{"formula": "Ag2 Au6 Pt1", "sg": "C2/m", "xc": "DFT-r2SCAN", "N_5d(EF) of Pt in states/(eV·Pt atom)": 0.44, "N_4d(EF) of Ag in states/(eV·Ag atom)": 0.047, "N_5d(EF) of Au in states/(eV·Au atom)": 0.092}
{"formula": "Co8 Mg3 Zr1", "sg": "P3m1", "xc": "DFT-r2SCAN", "shortest Co–Co bond length [Å]": 2.37, "distance between the nearest magnesium and cobalt atoms [Å]": 2.77, "distance between the nearest zirconium and cobalt atoms [Å]": 2.83}
{"formula": "Ba3Ga2O6", "sg": "I4/mmm", "xc": "DFT-HSE06", "theoretical minimum vertical gap between the valence and conduction bands [eV]": 2.94, "theoretical band gap with SOC [eV]": 2.42}
{"formula": "bismuth nickel manganese oxide", "sg": "R3", "xc": "r2SCAN+U", "absolute difference between majority- and minority-spin VBM energies [eV]": 0.09, "absolute difference between majority- and minority-spin CBM energies [eV]": 1.41}
{"formula": "Cs2 Cu1 H3", "sg": "P6₃/mmc", "xc": "DFT-HSE06", "theoretical minimum vertical gap between the valence and conduction bands [eV]": 3.30, "theoretical band gap with SOC [eV]": 2.93}
{"formula": "Hf3Ru4Ga", "sg": "Pmmm", "xc": "DFT-r2SCAN", "average Bader volume per Hf atom [Å^3]": 12.4, "average Bader volume per Ru atom [Å^3]": 19.4, "average Bader volume per Ga atom [Å^3]": 13.0}
{"formula": "Ca2 Ge1 Ru2 Si1", "sg": "P4mm", "xc": "DFT-r2SCAN", "theoretical band gap [eV]": 0.00}
{"formula": "C12H8N2O4S", "sg": "C2/c", "xc": "DFT-HSE06", "theoretical minimum vertical gap between the valence and conduction bands [eV]": 2.62, "theoretical band gap with SOC [eV]": 2.62}